Simulation summary

Be2 Mg1 S2 Se1 [Imm2] by r2SCAN+rVV10 => incompressibility 78 GPa
N9 Ta2 Zr7 [Fm-3m] by r²SCAN => incompressibility 281 GPa